Computed values

Within DFT (r2SCAN), YSb15O24 in Pm is found to have a minimum VB1–VB2 splitting over states near the VBM of 0.03 eV, a hole effective mass in the lightest direction of 4.59 m_e, a largest principal effective mass of holes of 10.51 m_e, a magnitude of the exchange splitting of the valence band edge of 0.00 eV and an energy separation to the next band at the valence band maximum of 0.17 eV.
Within the study of doping limits (r2SCAN, against HSE06's band edges), orthorhombic BaAl$_4$S$_7$ in Pmn2$_1$ is found to have an upper limit of the Fermi level under n-type doping, measured down from the CBM of 1.02 eV, a p-type Fermi-level pinning energy above the valence-band maximum of 0.31 eV and a larger of the doping-limit offsets E$_C$ − E$_{lim}$(n) and E$_{lim}$(p) − E$_V$ of 1.02 eV.
tetragonal RbAlO$_2$ in I-42d was studied in DFT (r2SCAN), where its magnetic moment per atom equals 0.00 μB per atom.
Within DFT (r2SCAN), V4P3 in Cmcm is found to have a magnetic moment per atom of 0.00 μB per atom.
monoclinic ZnMoO$_4$ was studied in the study of doping limits (r2SCAN, against HSE06's band edges), where its upper limit of the Fermi level under n-type doping, measured down from the CBM equals -0.15 eV, its p-type Fermi-level pinning energy above the valence-band maximum equals 1.73 eV and its doping limit (lesser of n-type and p-type) equals -0.15 eV.
Within DFT (r2SCAN), Sr$_2$Sb$_2$O$_7$ weberite is found to have a self-trapped hole level depth of 1.53 eV and an E$_{ST}$ (hole) of 0.48 eV.
rhombohedral Mo$_2$O$_3$ in R-3c was studied in DFT (r2SCAN), where its atomic volume equals 10.4 Å³/atom.
Within r2SCAN+U, the (100) facet of tetragonal Sr$_5$Mn$_5$O$_{13}$ in P4/m (on: cation) is found to have a cation-site CO adsorption energy of -0.37 eV.
trigonal KPt$_2$Se$_3$ in P-3m1 was studied in r2SCAN+rVV10, where its crystallographic density D$_x$ equals 7.33 g/cm³, its decomposition energy (negative if stable) equals 6 meV per atom and its E$_{coh}$ equals 4.25 eV/atom.
Within hybrid DFT (HSE06), monoclinic SrYBiSe$_4$ in P2/m is found to have a theoretical energy band gap of 1.85 eV.
The (211) facet of tetragonal La$_{16}$CuSi$_{11}$ in P-4 was studied in DFT (r2SCAN), where its surface formation energy equals 0.95 J/m2.
Within DFT (r2SCAN), the (041) facet of orthorhombic CaMg$_3$Cu in Cmmm is found to have an electron work function of 3.47 eV.